| Crystal | Space group | System | Functional | Result |
|---|---|---|---|---|
| Ti2ZnAl | I4/mmm | - | HSE06 | mean density of states in a window of roughly ±0.2 eV centred on EF 0.648 states/eV per atom; mean carrier speed at the Fermi energy 3.966 10⁵ m/s; G_VRH 49.43 GPa; Young's modulus E in the Hill approximation 130.0 GPa; elastic stiffness constant C11 179.2 GPa; elastic stiffness constant C12 69.62 GPa |
| cubic ZrTaMo2 | #225 | - | TM | mean density of states in a window of roughly ±0.2 eV centred on EF 1.179 states/eV per atom; mean carrier speed at the Fermi energy 5.057 10⁵ m/s |
| tetragonal NiPt2Zn | #123 | - | LDA | mean density of states in a window of roughly ±0.2 eV centred on EF 1.060 states/eV per atom; mean carrier speed at the Fermi energy 3.322 10⁵ m/s; maximum site-projected spin moment 0.000 μB |
| AgSn2Te3 | Immm | +1% uniaxial strain along [010] | r²SCAN | mean density of states in a window of roughly ±0.2 eV centred on EF 0.371 states/eV per atom; E(ε) − E(0) 0.905 meV per atom; uniaxial stress (+ tensile, − compressive) 0.888 GPa |
| tetragonal Al4NiZn3 | #123 | - | BEEF-vdW | mean density of states in a window of roughly ±0.2 eV centred on EF 0.382 states/eV per atom |
| rock-salt TiN | Fm-3m | +2% biaxial strain in the (111) plane | HSE06 | mean density of states in a window of roughly ±0.2 eV centred on EF 0.332 states/eV per atom; mean carrier speed at the Fermi energy 8.892 10⁵ m/s; E(ε) − E(0) 14.44 meV per atom; mean biaxial stress (tension positive) 11.93 GPa |
| tetragonal BaPt2Ga2 | #139 | - | GGA-PBEsol | mean density of states in a window of roughly ±0.2 eV centred on EF 0.550 states/eV per atom; Drude plasma energy ħω_p averaged over directions 5.397 eV; Drude ħω_p (ab-plane component) 6.023 eV; intraband plasma energy for polarisation parallel to the c axis 3.850 eV; ⟨ρλ⟩ (orientational average) 11.48 10⁻¹⁶ Ω m²; ρλ figure of merit for basal-plane transport 9.264 10⁻¹⁶ Ω m² |
| Ce2TeH4 | R-3m | - | AM05 | mean density of states in a window of roughly ±0.2 eV centred on EF 2.118 states/eV per atom; spin polarization near the Fermi level 93.55 %; maximum site-projected spin moment 0.885 μB |